Calculated properties

compound; space group; functional; K (self-consistent r2SCAN+SOC) [MJ/m³]; MAE per magnetic atom (r2SCAN, self-consistent) [meV]
tetragonal Co2Fe; P4/mmm; r²SCAN with spin-orbit coupling, self-consistent; -0.68; -0.048
tetragonal ZnNi15Fe4; P4/mmm; r²SCAN with spin-orbit coupling, self-consistent; -0.21; -0.015
tetragonal GaFe7; I4/mmm; r²SCAN with spin-orbit coupling, self-consistent; 0.37; 0.032
tetragonal IrNi4; I4/mmm; r²SCAN with spin-orbit coupling, self-consistent; -1.36; -0.097
cubic AlTcFe2; Fm-3m; r²SCAN with spin-orbit coupling, self-consistent; 0.96; 0.154